Simulation summary

| Compound | Space group | Case | Theory | Average outward breathing displacement of the defect's nearest neighbours [Å] | Maximum host-atom displacement [Å] |
|---|---|---|---|---|---|
| Cd2SSe | P-4m2 | neutral Se vacancy, 32-atom cell | DFT-PBE | -0.151 | 0.726 |
| Mg<sub>2</sub>ZnO<sub>3</sub> | P-3m1 | neutral O vacancy defect (next to 6 Mg), calculated in a cell of 24 atoms | DFT-PBEsol | 0.015 | 0.015 |
| MgZn<sub>3</sub>S<sub>4</sub> | P3m1 | neutral S vacancy defect (site 3 of 4), 32-atom simulation cell, +1% equibiaxial strain parallel to (0001) | DFT-PBEsol | -0.188 | 0.868 |
| In<sub>3</sub>Ga<sub>5</sub>Sb<sub>8</sub> | Pm | neutral Ga vacancy defect (site 3 of 5), calculated in a cell of 32 atoms | DFT-PBE | -0.270 | 0.466 |